| Formula | Symmetry | System | Functional | Remark | Result |
|---|---|---|---|---|---|
| a free-standing (010) film of 6 cation layers cut from polar orthorhombic (Pca21) HfO2 | - | polar axis c, in-plane lattice relaxed, with areas as cut, bare | LDA on r2SCAN+rVV10 geometries | not checked against measurements | surface energy (mean of both faces) 2.13 J/m2; energy relative to the bulk monoclinic (P21/c) phase 631.0 meV per cation; energy of the crystal that it was cut from relative to the bulk monoclinic (P21/c) phase 48.6 meV per cation; magnitude of the difference between its faces' vacuum levels 0.00 eV |
| amorphous InGaZnO4 (cooled at 270 K/ps) | - | Zn atom (bonded to 4 O; 3.60 Å from the defect) at interstitial H (charge -1; as a hydroxyl; nearest metals In at 2.5 Å, In at 2.5 Å, In at 2.8 Å, Zn at 2.8 Å and In at 3.0 Å) | r²SCAN | not checked against measurements; a learned potential made the glass; metals trap two of the electrons, and in HSE06 such forms are almost never as stable as charge +1; without the cell's charged background, about 0.2 eV higher per unit of positive charge; with the core hole its sign may differ | initial-state Zn 1s binding-energy shift (relative to its element's mean in the defect-free film) 0.27 eV; initial-state Zn 1s binding-energy shift (relative to the same atom without the defect) -0.08 eV |
| atomic O adsorbed on Cu(100), with half a layer of Cl in fourfold hollows (c(2×2)) | - | coverage 0.99 per nm² | r2SCAN+rVV10 | - | shortest bond from adsorbate O to surface Cu 1.94 Å |
| H-covered Ge(110) surface, apart from the reacting sites | - | reaction GeH3* → GeH* + H2(g) (elimination from an adsorbed fragment; the group's H leaves with one of its own H atoms) at two bonded surface atoms (Ge-GeH3 and Ge-H), 1.36 nm² simulation cell | RPBE//r2SCAN+rVV10 | not checked against measurements; the surface rearranged as it relaxed | reaction energy (to the separated products) 1.12 eV; reaction energy (to the adsorbed products, before desorption) 1.19 eV; desorption energy of the gaseous product -0.07 eV |
| Ta substituting for Ni at the Σ3 (112)[1-10] symmetric tilt grain boundary in CsCl-type NiAl | - | 1.24 solute atoms per nm² | r²SCAN | not checked against measurements | segregation energy from the same sort of site in bulk NiAl (negative if bound) (most stable site) -0.95 eV |
| iridium | Fm-3m | (110)[1-10] shear loading, all other σ<sub>ij</sub> = 0 | r²SCAN | not checked against measurements; in r2SCAN an instability sets in before the peak | engineering shear strain at the peak stress 28 % |
| SiMe4 adsorbed on bare C54-TiSi2(001) | - | coverage 0.64 per nm², intact | r2SCAN+rVV10 | the thin slab distorts; the surface is metastable, as it has a lower form | deformation energy of the surface 0.07 eV; deformation energy of the adsorbate 0.05 eV; interaction energy of the deformed adsorbate and surface -0.83 eV; nonlocal dispersion term of the adsorption energy -0.38 eV |
| perovskite (SrHfO<sub>3</sub>)_8 cell with Ga occupying 1 and Nb occupying 1 of the Hf positions | - | most stable configuration found, fully relaxed, P-1 symmetry, pseudocubic a ≤ b ≤ c | PBEsol on r2SCAN+rVV10 geometries | not checked against measurements | mean Born effective charge of Sr along a 2.54 e; mean Born effective charge of Sr along b 2.55 e; mean Born effective charge of Sr along c 2.51 e; mean Born effective charge of Hf along a 5.76 e; mean Born effective charge of Hf along b 5.75 e; mean Born effective charge of Hf along c 5.73 e |
| reactant complex of the gas-phase ligand exchange Si(CH3)3(N(CH3)2) + Zn(C2H5)2 → Si(CH2CH3)(CH3)2(N(CH3)2) + Zn(C2H5)(CH3) | - | singlet state | ωB97M-V//ωB97X-D3(BJ) | not checked against measurements | enthalpy at 298 K relative to the separated reactants -40.2 kJ/mol |
| Mo (110), bare | - | reaction Hf(NMe2)4 → C8H23HfN4* + H* (by C-H scission; Hf(NMe2)4 = tetrakis(dimethylamido)hafnium) at a full inhibitor layer of acetic acid (bound by AcOH → C2H3O* + O* + ½ H2; 3.9 per nm²), less one molecule per cell,, 1.54 nm² periodic slab model | r2SCAN+rVV10 | an unconfirmed saddle | reacting C-H distance at the transition state 1.42 Å; reacting H-Mo distance at the transition state 1.91 Å; reacting C-Mo distance at the transition state 2.64 Å |
| free-standing (010) slab of monoclinic (P21/c) ZrO<sub>2</sub> with 6 cation layers | - | Cl substituted for O at 2 Cl per O, 1 O replaced per 27 Å² on each face | r2SCAN+rVV10 | not checked against measurements | effective coordination number in cation layer 1 (counted from the surface, mean of both faces) 6.0; effective coordination number in cation layer 2 (counted from the surface, mean of both faces) 6.7; effective coordination number in cation layer 3 (counted from the surface, mean of both faces) 6.7 |
| Cl-terminated Si(100)-(2×1) (one Cl per dimer atom) | - | one impact of a neutral 35 eV Ar atom, incident along the normal, on a line that passes 1.91 Å from Si 1.2 Å below the top and 0.14 Å from Si 2.5 Å below the top, slab at 0 K, depths below the host's highest atom, negative above it | r2SCAN molecular dynamics | the slab is thin for this impact; one trajectory, not a mean | depth of the projectile (at 1 fs) -4.56 Å; depth of the projectile (at 6 fs) -3.91 Å; depth of the projectile (at 11 fs) -3.26 Å; depth of the projectile (at 16.1 fs) -2.61 Å; depth of the projectile (at 21.2 fs) -1.96 Å; depth of the projectile (at 26.3 fs) -1.31 Å |
| aluminum | Fm-3m | substitutional-interstitial Ti-O pair (Ti on the Al site), 4.33 Å pair in a 108-site cell, 1 host atom common to both first shells, O–Al coordination number 4 | RPBE on rescaled r2SCAN geometries | not checked against measurements; takes r2SCAN's k-mesh correction, which is too large for this functional; the interaction reaches far, so further shells and periodic images may matter | binding energy (positive if they attract) 0.100 eV |
| reaction Nb(CH3)3Cl2(g) + 3/2 Si2H6(g) → NbSi2(s) + SiCl2(g) + 3 H2(g) + 3 CH4(g) | - | - | ωB97M-V with measured sublimation enthalpies and rev-vdW-DF2's formation energy of the solid | this method missed its lab check | reaction enthalpy at 298 K -4.35 eV |
| ZnSe | F-43m | slip by 1/6[11-2] on (111), in the glide set, under 3% tensile strain along the plane's normal, counting the work against that constant stress | PBEsol on r2SCAN geometries | not checked against measurements | unstable stacking fault energy (relaxed only along the normal) 657 mJ/m²; fault energy after the whole slip (relaxed only along the normal) 13.3 mJ/m² |
| InAl7N8 | Cm | interstitial Si, an ordered alloy | r2SCAN with HSE06 band edges | a lower state may be missing; the guest may have taken a host atom's site | highest stable charge 4 e |